Simulation summary

Within r²SCAN+rVV10 shifted to the HSE06 gap, C2H10Cl2N2 (space group P21/c) is found to have a direct absorption onset at α = 1 μm⁻¹ of 7.12 eV, a calculated onset–gap separation (E_onset − E_gap) of 0.29 eV, a direct absorption onset at α = 10 μm⁻¹ of 7.33 eV, a direct absorption coefficient at 589 nm of 0.00 per μm and a theoretical maximum power conversion efficiency of a 0.5 μm thick solar cell from direct absorption of 0.0 %.
Li1 N2 P1 (space group P43212) was studied in r²SCAN shifted to the HSE06 gap, where its direct absorption onset at α = 1 μm⁻¹ equals 5.96 eV, its calculated onset–gap separation (E_onset − E_gap) equals 0.12 eV, its direct absorption onset at α = 10 μm⁻¹ equals 6.97 eV, its direct absorption coefficient at 589 nm equals 0.00 per μm and its theoretical maximum power conversion efficiency of a 0.5 μm thick solar cell from direct absorption equals 0.0 %.
C13H17ClN2O3S (space group P-1) was studied in r²SCAN+rVV10 shifted to the HSE06 gap, where its direct absorption onset at α = 1 μm⁻¹ equals 3.16 eV, its calculated onset–gap separation (E_onset − E_gap) equals 0.05 eV, its direct absorption onset at α = 10 μm⁻¹ equals 3.30 eV, its direct absorption coefficient at 589 nm equals 0.00 per μm and its theoretical maximum power conversion efficiency of a 0.5 μm thick solar cell from direct absorption equals 2.4 %.
Ac1 Mg1 O6 Re1 (space group P312) was studied in r²SCAN shifted to the HSE06 gap, where its direct absorption onset at α = 1 μm⁻¹ equals 3.77 eV, its calculated onset–gap separation (E_onset − E_gap) equals 0.40 eV, its direct absorption onset at α = 10 μm⁻¹ equals 4.03 eV, its direct absorption coefficient at 589 nm equals 0.00 per μm and its theoretical maximum power conversion efficiency of a 0.5 μm thick solar cell from direct absorption equals 0.5 %.
Within r²SCAN+rVV10 shifted to the HSE06 gap, C18H14N8 (space group P-1) is found to have a direct absorption onset at α = 1 μm⁻¹ of 4.11 eV, a calculated onset–gap separation (E_onset − E_gap) of 0.00 eV, a direct absorption onset at α = 10 μm⁻¹ of 4.11 eV, a direct absorption coefficient at 589 nm of 0.00 per μm and a theoretical maximum power conversion efficiency of a 0.5 μm thick solar cell from direct absorption of 0.0 %.
Within r²SCAN+rVV10 shifted to the HSE06 gap, C38H34Br2P2Pd (space group P-1) is found to have a direct absorption onset at α = 1 μm⁻¹ of 3.65 eV, a calculated onset–gap separation (E_onset − E_gap) of 0.25 eV, a direct absorption onset at α = 10 μm⁻¹ of 3.68 eV, a direct absorption coefficient at 589 nm of 0.00 per μm and a theoretical maximum power conversion efficiency of a 0.5 μm thick solar cell from direct absorption of 0.9 %.
Ca1 Cl6 Na1 Y1 (space group P-31c) was studied in r²SCAN+rVV10 shifted to the HSE06 gap, where its direct absorption onset at α = 1 μm⁻¹ equals 6.54 eV, its calculated onset–gap separation (E_onset − E_gap) equals 0.26 eV, its direct absorption onset at α = 10 μm⁻¹ equals 6.68 eV, its direct absorption coefficient at 589 nm equals 0.00 per μm and its theoretical maximum power conversion efficiency of a 0.5 μm thick solar cell from direct absorption equals 0.0 %.
C2H14Cl2CuN10O14 (space group P-1) was studied in r²SCAN+rVV10 shifted to the HSE06 gap, where its direct absorption onset at α = 1 μm⁻¹ equals 5.28 eV, its calculated onset–gap separation (E_onset − E_gap) equals 1.03 eV, its direct absorption onset at α = 10 μm⁻¹ equals 5.33 eV, its direct absorption coefficient at 589 nm equals 0.00 per μm and its theoretical maximum power conversion efficiency of a 0.5 μm thick solar cell from direct absorption equals 0.0 %.